First-principles data

At the DFT-r2SCAN level, a neutral platinum-on-gallium antisite (site 3 of 3) in Y2Pt3CuGa4 (P-4m2) (cell size N_atoms = 30) shows a mean outward shift of the defect site's first shell of neighbours of 0.046 Å and a largest shift of a host atom of 0.518 Å. At the DD-RSH-CAM level, a neutral fluorine vacancy (site 1 of 2) in LiH2AsOF6 (Imma) (cell size N_atoms = 44) shows a calculated gap between filled and empty levels of 6.683 eV and a net spin moment of the cell of 1 μB. According to PET-MAD-S 1.6 (machine-learned potential), a neutral selenium vacancy (site 1 of 6) in ordered GeS0.125Se0.75Te0.125 (P1) (vs. pure elements, 32 atoms/cell) has a formation energy of 1.75 eV. According to DFT-PBEsol, NbPtGe (Pnma) has a volume of 15.7 Å³/atom. According to r2SCAN+rVV10, a neutral copper-on-nickel antisite in BaNiCu2 (R3m) (vs. pure elements, 32 atoms/cell) has a formation energy of -0.07 eV. At the v2-sregTM level, a (001) surface slab of LaPdIn2 (thickness ≈ 11 Å, Sn substituted for the outermost In) shows a density of states within about 0.2 eV of the Fermi level of 0.637 states/eV per atom. At the DFT-HSE06 level, the (11-20) surface of SrLaPt2As2 (P-3m1) (4.3 Å film) shows a density of states within about 0.2 eV of the Fermi level of 0.240 states/eV per atom. According to DFT-r2SCAN, the (10-11) face of Ta6V7 (R-3m) (thickness t = 4.3 Å) has a mean distance to the nearest neighbour of 2.474 Å, a distance between the film's outermost nuclei of 2.956 Å and a shortest distance between two atoms of 2.296 Å.